Calculated properties

According to the study of doping limits (r²SCAN+rVV10, against HSE06's band edges), Cu4Al20TeS31 (R3m) has a lowest Fermi level attainable by p-type doping, referenced to the VBM of 1.01 eV, an n-type pinning energy below the CBM of 0.54 eV and a doping limit (lesser of n-type and p-type) of 0.54 eV. At the DFT (r2SCAN) level, ZrCu5 (F-43m) shows an average formation energy E_f for a vacancy set of 1.30 eV. According to hybrid DFT (HSE06), Gd2O2(CO3) (gadolinium oxycarbonate) (#62) has a theoretical electronic band gap of 5.93 eV. At the DFT (r2SCAN) level, SrBeF4 (strontium fluoroberyllate) (#14) shows an atomic volume of 12.7 A^3/atom. At the DFT (r2SCAN) level, Co4Si4Ta3 (#71) shows an atomic volume of 12.8 A^3/atom. At the DFT (r2SCAN) level, B2ClZr2 (#194) shows a shear modulus of 61 GPa and a Young's modulus E of 158 GPa. According to DFT (r2SCAN), BiNb2O6 (C2/c) has a theoretical electronic band gap of 0.00 eV. According to a fit to the RPA's screening (on r²SCAN's bands), HfN2Sr (#33) has an inverse screening radius of 1.32 Å⁻¹. At the DFT (r2SCAN) level, tapiolite iron(II) tantalate shows a mass per unit volume of 8.21 g/cm3, a signed distance to the hull of all other phases (positive above) of -14 meV/atom and a cohesive energy Ec of 6.92 eV atom⁻¹. Experimentally, FeTa2O6 (P42/mnm) has a density of 7.9 g/cm³ (tapiolite, 298 K). According to DFT (r2SCAN), Hf2HgLuN2(10-14) surface (#194) has a surface energy γ of 1.74 J/m^2. According to DFT (r2SCAN), Hf3NiPt2 (#15) has a magnetic moment of 0.00 μB/atom. According to DFT (r2SCAN), Sc3ZrN (P63/mmc) has a shear modulus of 51 GPa and a Young's modulus E of 129 GPa.